Q: What does r2SCAN give for an O atom (bonded to 1 Ga and 3 Zn; 2.66 Å from the defect) at an O vacancy holding one H (charge -1; as H on metal; the missing O was bonded to 1 Ga and 3 Zn; nearest metals Ga at 1.6 Å, Zn at 1.7 Å, Zn at 2.1 Å, Zn at 2.2 Å and Zn at 3.0 Å) in amorphous Ga-Zn oxide (Ga:Zn = 1:5) (remark: not checked against measurements; a learned potential made the glass; it may ionize in a larger cell; metals trap two of the electrons, and in HSE06 such forms are almost never as stable as charge +1; without the cell's charged background, about 0.2 eV higher per unit of positive charge; with the core hole its sign may differ)?
A: The O 1s XPS binding energy shift (initial-state approximation) referenced to the mean of all O sites in the defect-free film is 0.83 eV and the initial-state O 1s core-level binding energy shift relative to the same atom in the defect-free structure is -0.14 eV.